Simulation summary

1. calcium bismuth iodide Ca3BiI3 (No. 214): r²SCAN+rVV10 V/N 37 Å³/atom
2. FeGaN2 (I-42d): HSE calculated minimum direct band gap 3.45 eV, calculated electronic band gap E_g with SOC included 3.13 eV